Computed values

Formula  Symmetry  Case  Functional  Interfacial work of adhesion to (111)-oriented copper, with both relaxation and energies from an ML potential rather than DFT [J m-2]  Ratio of work of adhesion to work of cohesion for the interface with Cu(111) (relaxed and evaluated with a machine-learning interatomic potential, without DFT relaxation)  MLIP interfacial energy with Cu(111) (MLIP-relaxed geometry, no DFT relaxation) [J m-2]
HfTaNbC3  C2/m  partner: Cu(111), face: (1 0 -1)  a learned potential, on a structure that it relaxed and DFT didn't  2.44  0.68  1.42